First-principles data

* rhombohedral MgIn2SiO6 (R-3): PBEsol volume 10.3 Å³ per atom
* monoclinic PdTeSe (P2_1/c), under uniaxial strain of -0.8% in the [010] direction: rVV10 lowest optical phonon at the zone centre (negative if imaginary) 48.16 cm⁻¹
* BaNiF6 (R-3m), +2% uniaxial strain along [1-100], other dimensions held: r2SCAN mean distance to the nearest neighbour 1.908 Å, shortest distance from F to its first shell of neighbours 1.779 Å, longest distance from F to its first shell of neighbours 1.779 Å
* CsMgAgS2 (Cmme), +1.5% biaxial strain in the (010) plane: HSE06 lowest optical phonon at the zone centre (negative if imaginary) 22.99 cm⁻¹
* rhombohedral CsLaIn2I6 (R3), under biaxial strain of +1.6% in the (0001) plane, other dimensions fixed: r2SCAN lowest optical phonon at the zone centre (negative if imaginary) 20.50 cm⁻¹, mean electronic relative permittivity 3.881, long-wavelength refractive index (mean over directions) 1.970
* RhNiP (P-62m): MACE-MPA-0 (machine-learned potential) volume 12.1 Å³ per atom
* tetragonal AgNi2VS4 (P-42m), under uniaxial strain of +1.2% in the [110] direction: PBEsol lowest optical phonon at the zone centre (negative if imaginary) 63.46 cm⁻¹
* monoclinic In4PN2Sb (Pm): PBEsol formation energy 0.09 eV per atom
* tetragonal Ge5S2Se3 (I4/mmm): HSE06 calculated band gap 0.26 eV
* monoclinic Cu3AlGa2S6 (C2/m): HSE06 formation energy -0.64 eV per atom
* tetragonal WPt3 (I4/mmm): PBEsol resistivity at 300 K 17.0 μΩ cm
* scheelite-type barium tungstate, initially I41/a: r2SCAN formation energy -2.88 eV per atom [experiment: formation enthalpy = -407.7 kcal/mol (298 K)]
* orthorhombic CrRh (Pmma): SevenNet-l3i5 (machine-learned potential) (remark: without LO-TO splitting) highest zone-center phonon frequency 269 cm⁻¹
* tetragonal Ag9Au (P4/mmm): HSE06 volume 17.7 Å³ per atom
* BiSbSTe2 (Cm), -2% uniaxial strain along [010]: rVV10 volume 31.7 Å³ per atom
* orthorhombic Ga3AlP3N (Pmm2): r2SCAN highest zone-centre vibration of the computed cell 533.9 cm⁻¹
* tetragonal ZnGa2SnN4 (I-42m): HSE06 calculated band gap 1.93 eV
* Ca2IrCuC (P4/mmm): vdW-DF-cx density of states within about 0.2 eV of the Fermi level 0.357 states/eV per atom
* orthorhombic TiFe2Co2Au (Imm2): TM (remark: doubtful: it includes the strain energy of another functional's geometry) energy of mixing from TiCo4Au and TiFe4Au in the F-43m structure -38.01 meV/atom
* monoclinic LiScCl4 (P2/m): TASK (remark: doubtful) mean electron effective mass 1.90 electron masses
* cubic Pt6Zn2N (Fm-3m): PBEsol (remark: without LO-TO splitting) highest zone-center phonon frequency 487 cm⁻¹
* tetragonal Mg4RhNi (I422): HSE06 (remark: doubtful) density of states within about 0.2 eV of the Fermi level 0.356 states/eV per atom
* monoclinic YMoO4 (C2/c): PBEsol formation energy -2.73 eV per atom
* BaSiF6 (R-3m): HSE06+BSE binding energy of the lowest direct exciton 1.664 eV, refractive index at 589 nm with excitons 1.520
* tetragonal NbCuIn2 (P4/mmm): HSE06 elastic constant C13 85.98 GPa, elastic constant C33 197.5 GPa, elastic constant C44 71.09 GPa, Poisson's ratio (Hill average) 0.270, longitudinal speed of sound in a polycrystal 4.827 km/s, transverse speed of sound in a polycrystal 2.711 km/s
* Ti2MoAl2 (C2/m): HSE06 lowest optical phonon at the zone centre (negative if imaginary) 166.5 cm⁻¹
* tetragonal AuScTe2 (I-42d): SOGGA mean electron effective mass 0.65 electron masses
* delafossite YCuO2 (R-3m), under uniaxial strain of -1% in the [11-20] direction: r2SCAN (remark: without LO-TO splitting) highest zone-center phonon frequency 680 cm⁻¹
* tetragonal AsTaO4 (I4_1/a): r2SCAN (remark: without LO-TO splitting) highest zone-center phonon frequency 778 cm⁻¹
* tetragonal WMoN (P4/nmm): optB88-vdW formation energy -0.24 eV per atom
* tetragonal La3Cd2 (I4/mmm): PBEsol volume 29.3 Å³ per atom
* In2Ga2STe3 (P3m1), +3% biaxial strain in the (0001) plane: rVV10 (remark: without LO-TO splitting) highest zone-center phonon frequency 253 cm⁻¹